Relaxed structures from a DFT study of C on Al's site next to La on Al's site in Al2O3 (R-3c)

They can include metastable forms, forms that only their symmetry keeps from distorting, and reference structures, such as a clean host or a free molecule. Many lattices were held, and may come from another functional. Learned potentials proposed many of the starting structures, and made any amorphous part.

A supercell with the defect (30 Al, 1 C, 1 La and 48 O atoms, net moment 1 μB), relaxed in r2SCAN:
80
Lattice="4.7596 8.2438 0 9.5191 0 0 4.7596 -2.7479 -8.6642" pbc="T T T"
Al 14.425 -0.046 -8.484
Al 9.566 0.092 -8.393
Al 16.664 4.147 -8.424
La 11.876 3.986 -7.829
O 10.121 1.615 -7.65
O 8.097 -2.332 -7.58
O 5.732 -1.417 -7.589
O 10.519 -1.266 -7.555
O 7.895 -0.041 -7.612
O 15.151 1.441 -7.65
O 7.912 2.749 -7.603
O 14.95 3.998 -7.616
O 9.785 4.072 -7.568
O 17.309 5.7 -7.569
O 13.056 2.195 -7.458
O 12.87 -0.06 -7.391
C 12.717 1.115 -6.757
Al 7.191 1.363 -6.752
Al 9.412 5.56 -6.689
Al 14.37 5.583 -6.709
Al 7.188 -1.323 -6.272
Al 9.515 2.699 -6.258
Al 14.439 2.769 -6.273
Al 11.856 -1.312 -6.176
O 13.428 1.265 -5.517
O 13.515 4.192 -5.542
O 11.013 5.47 -5.51
O 4.024 -1.503 -5.382
O 8.809 -1.489 -5.362
O 6.418 0.102 -5.418
O 8.586 1.359 -5.401
O 6.441 2.628 -5.392
O 11.132 2.734 -5.398
O 8.759 4.237 -5.353
O 15.727 5.48 -5.409
O 11.139 0.024 -5.259
Al 11.896 4.119 -4.565
Al 4.803 -0.075 -4.515
Al 9.51 -0.007 -4.526
Al 7.139 4.118 -4.534
Al 11.813 1.364 -4.202
Al 7.151 1.365 -4.095
Al 9.485 5.455 -4.067
Al 14.297 5.519 -4.056
O 3.327 -0.004 -3.257
O 5.494 1.245 -3.281
O 10.207 1.28 -3.251
O 12.634 2.821 -3.324
O 5.656 4.085 -3.296
O 12.634 5.36 -3.294
O 10.281 6.943 -3.283
O 8.048 0.006 -3.235
O 7.85 2.849 -3.228
O 10.442 4.133 -3.231
O 7.843 5.374 -3.226
O 14.983 6.972 -3.186
Al 4.745 2.72 -2.429
Al 9.506 2.746 -2.433
Al 11.918 6.853 -2.427
Al 7.129 6.873 -2.317
Al 11.914 4.09 -1.977
Al 4.741 -0.028 -1.933
Al 9.54 0.006 -1.905
Al 7.125 4.125 -1.915
O 4.013 3.983 -1.162
O 6.32 5.56 -1.154
O 11.226 5.594 -1.15
O 6.385 -0.131 -1.087
O 1.675 -0.04 -1.134
O 4.089 1.494 -1.12
O 11.009 2.724 -1.129
O 6.252 2.754 -1.058
O 8.82 3.971 -1.095
O 8.684 6.779 -1.144
O 13.316 6.887 -1.106
O 8.781 1.487 -1.036
Al 9.648 5.423 -0.36
Al 7.096 1.333 -0.285
Al 2.466 1.389 -0.291
Al 4.651 5.467 -0.277

A supercell with the defect (30 Al, 1 C, 1 La and 48 O atoms, net moment 1 μB), relaxed in HSE06:
80
Lattice="4.7596 8.2438 0 9.5191 0 0 4.7596 -2.7479 -8.6642" pbc="T T T"
Al 14.426 -0.046 -8.482
Al 9.565 0.093 -8.392
Al 16.665 4.148 -8.423
La 11.877 3.981 -7.835
O 15.151 1.444 -7.652
O 10.115 1.617 -7.653
O 8.094 -2.337 -7.579
O 5.732 -1.416 -7.59
O 10.52 -1.265 -7.555
O 7.895 -0.044 -7.613
O 7.912 2.75 -7.606
O 14.951 4 -7.618
O 9.789 4.072 -7.566
O 17.308 5.702 -7.569
O 12.876 -0.055 -7.383
O 13.054 2.195 -7.449
Al 7.193 1.363 -6.756
C 12.735 1.114 -6.748
Al 9.412 5.561 -6.69
Al 14.37 5.585 -6.71
Al 7.188 -1.326 -6.272
Al 9.517 2.7 -6.258
Al 14.444 2.775 -6.276
Al 11.856 -1.309 -6.174
O 13.43 1.261 -5.523
O 13.514 4.192 -5.546
O 11.014 5.469 -5.512
O 4.024 -1.505 -5.381
O 8.81 -1.49 -5.363
O 6.419 0.101 -5.418
O 8.585 1.36 -5.401
O 6.442 2.629 -5.394
O 11.132 2.734 -5.399
O 8.759 4.237 -5.352
O 15.726 5.481 -5.409
O 11.139 0.024 -5.255
Al 11.896 4.118 -4.569
Al 4.804 -0.077 -4.515
Al 9.509 -0.008 -4.527
Al 7.139 4.118 -4.535
Al 11.809 1.364 -4.2
Al 7.151 1.365 -4.096
Al 9.484 5.453 -4.065
Al 14.297 5.519 -4.055
O 3.328 -0.005 -3.256
O 5.494 1.244 -3.282
O 12.633 2.819 -3.326
O 5.655 4.084 -3.296
O 12.634 5.358 -3.296
O 10.28 6.941 -3.283
O 8.048 0.005 -3.236
O 10.205 1.28 -3.249
O 7.848 2.849 -3.228
O 10.441 4.132 -3.231
O 7.841 5.373 -3.226
O 14.982 6.972 -3.185
Al 4.743 2.718 -2.431
Al 9.503 2.746 -2.434
Al 11.919 6.852 -2.429
Al 7.128 6.873 -2.318
Al 11.913 4.089 -1.978
Al 4.74 -0.03 -1.931
Al 9.541 0.007 -1.903
Al 7.123 4.125 -1.913
O 4.011 3.982 -1.165
O 6.321 5.56 -1.151
O 11.228 5.594 -1.153
O 6.384 -0.132 -1.087
O 1.675 -0.043 -1.131
O 4.088 1.493 -1.121
O 11.008 2.723 -1.13
O 6.251 2.753 -1.058
O 8.82 3.972 -1.094
O 8.682 6.777 -1.14
O 13.315 6.888 -1.107
O 8.779 1.488 -1.035
Al 9.651 5.422 -0.364
Al 7.095 1.332 -0.287
Al 2.466 1.388 -0.292
Al 4.648 5.466 -0.278

A supercell with the defect (30 Al, 1 C, 1 La and 48 O atoms, net moment 1 μB), relaxed in PBEsol:
80
Lattice="4.7596 8.2438 0 9.5191 0 0 4.7596 -2.7479 -8.6642" pbc="T T T"
Al 14.421 -0.043 -8.481
Al 9.564 0.092 -8.39
Al 16.666 4.146 -8.421
La 11.877 3.985 -7.828
O 8.096 -2.336 -7.588
O 5.732 -1.415 -7.589
O 10.516 -1.267 -7.555
O 7.89 -0.043 -7.613
O 15.141 1.448 -7.645
O 10.136 1.616 -7.648
O 7.92 2.747 -7.599
O 14.946 3.997 -7.619
O 9.787 4.077 -7.583
O 17.307 5.7 -7.566
O 13.033 2.186 -7.464
O 12.86 -0.067 -7.391
C 12.698 1.11 -6.756
Al 7.189 1.363 -6.747
Al 9.416 5.562 -6.693
Al 14.371 5.578 -6.714
Al 7.189 -1.324 -6.272
Al 9.518 2.7 -6.26
Al 14.433 2.764 -6.273
Al 11.857 -1.314 -6.175
O 13.42 1.265 -5.521
O 13.514 4.194 -5.545
O 11.012 5.471 -5.513
O 4.024 -1.504 -5.38
O 8.81 -1.492 -5.364
O 6.417 0.104 -5.417
O 8.587 1.358 -5.399
O 6.443 2.626 -5.392
O 11.138 2.732 -5.407
O 8.766 4.236 -5.359
O 15.728 5.477 -5.409
O 11.142 0.027 -5.263
Al 11.897 4.12 -4.569
Al 4.801 -0.073 -4.516
Al 9.511 -0.008 -4.528
Al 7.142 4.118 -4.537
Al 11.817 1.367 -4.203
Al 7.152 1.366 -4.091
Al 9.488 5.457 -4.066
Al 14.297 5.517 -4.056
O 3.325 -0.001 -3.255
O 5.493 1.245 -3.281
O 10.211 1.279 -3.251
O 12.636 2.823 -3.325
O 5.658 4.085 -3.296
O 12.633 5.36 -3.294
O 10.28 6.944 -3.28
O 8.051 0.007 -3.233
O 7.85 2.852 -3.228
O 10.444 4.134 -3.231
O 7.843 5.376 -3.226
O 14.984 6.973 -3.186
Al 4.748 2.721 -2.429
Al 9.507 2.746 -2.435
Al 11.919 6.856 -2.428
Al 7.13 6.876 -2.317
Al 11.915 4.091 -1.975
Al 4.741 -0.026 -1.927
Al 9.541 0.007 -1.901
Al 7.126 4.129 -1.912
O 4.016 3.983 -1.16
O 6.386 -0.132 -1.086
O 1.676 -0.045 -1.125
O 4.091 1.498 -1.116
O 11.007 2.725 -1.13
O 6.251 2.756 -1.06
O 8.819 3.97 -1.093
O 6.325 5.567 -1.148
O 11.229 5.596 -1.146
O 8.675 6.782 -1.137
O 13.316 6.888 -1.107
O 8.781 1.489 -1.036
Al 9.643 5.428 -0.36
Al 7.097 1.338 -0.283
Al 2.464 1.388 -0.292
Al 4.658 5.47 -0.28

A supercell with the defect (30 Al, 1 C, 1 La and 48 O atoms, net moment 1 μB), relaxed in RPBE:
80
Lattice="4.7596 8.2438 0 9.5191 0 0 4.7596 -2.7479 -8.6642" pbc="T T T"
Al 14.421 -0.043 -8.483
Al 9.567 0.094 -8.388
Al 16.667 4.146 -8.42
La 11.875 3.989 -7.824
O 8.101 -2.336 -7.59
O 5.728 -1.415 -7.588
O 10.513 -1.265 -7.553
O 7.894 -0.039 -7.612
O 15.144 1.445 -7.646
O 10.146 1.613 -7.644
O 7.918 2.746 -7.599
O 14.949 4.001 -7.618
O 9.785 4.083 -7.585
O 17.306 5.695 -7.564
O 13.031 2.187 -7.471
O 12.856 -0.069 -7.397
C 12.692 1.111 -6.759
Al 7.189 1.363 -6.746
Al 9.414 5.565 -6.691
Al 14.373 5.578 -6.713
Al 7.189 -1.324 -6.272
Al 9.517 2.699 -6.259
Al 14.432 2.763 -6.274
Al 11.854 -1.314 -6.174
O 13.423 1.269 -5.518
O 13.514 4.19 -5.542
O 11.015 5.473 -5.51
O 4.02 -1.5 -5.379
O 8.807 -1.489 -5.364
O 6.414 0.1 -5.417
O 8.59 1.358 -5.399
O 6.44 2.63 -5.392
O 11.136 2.733 -5.407
O 8.763 4.232 -5.358
O 15.732 5.477 -5.409
O 11.137 0.029 -5.268
Al 11.896 4.119 -4.568
Al 4.8 -0.072 -4.514
Al 9.51 -0.007 -4.528
Al 7.142 4.117 -4.536
Al 11.817 1.367 -4.204
Al 7.151 1.365 -4.091
Al 9.488 5.456 -4.066
Al 14.297 5.516 -4.056
O 3.32 0 -3.256
O 5.495 1.248 -3.28
O 10.213 1.282 -3.251
O 12.639 2.819 -3.325
O 5.654 4.085 -3.295
O 12.634 5.363 -3.294
O 10.281 6.941 -3.28
O 8.047 0.007 -3.233
O 7.851 2.848 -3.228
O 10.44 4.133 -3.231
O 7.845 5.38 -3.227
O 14.987 6.97 -3.188
Al 4.748 2.72 -2.428
Al 9.506 2.746 -2.436
Al 11.919 6.856 -2.427
Al 7.13 6.876 -2.316
Al 11.916 4.091 -1.975
Al 4.74 -0.027 -1.927
Al 9.542 0.007 -1.901
Al 7.126 4.129 -1.912
O 4.015 3.986 -1.159
O 6.383 -0.128 -1.085
O 1.675 -0.041 -1.126
O 4.091 1.495 -1.117
O 11.011 2.724 -1.131
O 6.256 2.757 -1.057
O 8.817 3.973 -1.095
O 6.324 5.564 -1.148
O 11.228 5.593 -1.146
O 8.678 6.782 -1.136
O 13.32 6.887 -1.108
O 8.779 1.484 -1.035
Al 9.643 5.428 -0.361
Al 7.097 1.338 -0.281
Al 2.465 1.39 -0.294
Al 4.66 5.468 -0.279
